First-principles data

Task: estimate the PBEsol ΔSCF on r2SCAN+rVV10 geometries result for a C atom (bonded to 3 H and Pt, and to Ru of the surface; one of 2 alike) of intact adsorbed Pt(MeCp)Me3 on clean Ru(0001) surface (0.99 nm⁻² coverage) (remark: its lab check passed, but had no case like this; partly dissociated, with a bond stretched by over 18%; at best metastable, as a reacted form is lower).
Answer: C 1s XPS peak position on a Fermi-referenced binding-energy scale calibrated with one measured line 283.82 eV